DFT results

Crystal	Case	Theory	Remark	Free surface segregation energy, bulk TiSi2 interstitial site → TiSi2 fracture surface (negative when surface-bound) [eV]
interstitial B at the coincidence interface of C54 TiSi2(001) with Si-terminated 3C-SiC(111)	one solute atom per 0.59 nm², matched at 3:7 surface cells, rotated by 10.7°, SiC strained by 1.6% and 1%, with a the shortest axis and c the longest	r2SCAN	not checked against measurements; an idealized interface, with no sites tried inside the SiC; may depend strongly on the coverage; a lower, rearranged form isn't counted	-0.94